| Formula | Symmetry | System | Theory | Remark | Result | expt. |
|---|---|---|---|---|---|---|
| wurtzite aluminum monophosphide | P6$_{3}$mc | - | HSE06 | - | calculated widest gap in the density of states around E$_{F}$ 2.765 eV; calculated gap between the highest occupied and lowest unoccupied levels 2.765 eV | AlP (F-43m): band gap = 2.45 eV (300 K) |
| CoAl3 | P4/mmm | Au substituting for Co, 1 in 8 | LDA | doubtful: it includes the strain energy of another functional's geometry | substitution energy 1.00 eV | - |
| Ge2SSe | P21/m | sheet, 2 layers | PBEsol | - | EA 3.69 eV | - |
| SnTiS$_{4}$ | P$\bar{3}$m1 | at a (0001) biaxial strain of -0.8% | HSE06 | - | calculated widest gap in the density of states around E$_{F}$ 1.026 eV; calculated gap between the highest occupied and lowest unoccupied levels 1.026 eV | - |
| hexagonal CsMgCl3 | P63/mmc | (11-20) surface, 14.9 Å film | PET-OMat-S (machine-learned potential) | - | γ$_{surf}$ 0.13 J/m^2 | - |
| ordered In$_{0.75}$Ga$_{0.25}$N | Pm | neutral V$_\text{N}$ defect (site 3 of 8), relative to the pure elements, supercell of 32 atoms | PBE+D3(BJ) | doubtful: it includes the strain energy of another functional's geometry | formation energy 2.22 eV | - |
| ZnHgCd$_{3}$Te$_{5}$ | Cm | (010) surface, t$_{film}$ = 4.5 Å | PBE | - | calculated smallest direct gap 2.074 eV | - |
| Sn$_{4}$Cu$_{3}$Au | C2/m | - | PET-OMat-S (machine-learned potential) | without LO-TO splitting | highest optical phonon frequency at Γ 211 cm^-1 | - |